Task: estimate the HSE06 hybrid DFT result for tantalum vanadium molybdenum oxide (TaV2MoO6) (R3) (pressurized to 7.5 GPa) (remark: doubtful).
Answer: volume 10.8 Å³/atom

Task: estimate the DFT-LDA result for LiTlMoF6 (P312).
Answer: calculated band gap 0.00 eV